{"formula": "triphosphorus pentanitride", "sg": "Cmc2_1", "case": "non-spin-polarized", "expt.": "P3N5 (phase not stated): formation enthalpy = -71.4 kcal/mol (298 K)", "xc": "r2SCAN+rVV10", "energy of formation [eV per atom]": -0.30}
{"formula": "CrHfNSe2", "sg": "P2_1/m", "xc": "r2SCAN+rVV10", "energy of formation [eV per atom]": -1.35}